With DFT (PBEsol), we obtain for yttrium nickel borocarbide [I4/mmm, No. 139] a volume of 11 Å³ per atom.

With DFT (LDA), we obtain for AlB$_5$N$_3$P$_3$ [P3m1, No. 156] a volume of 11 Å³ per atom.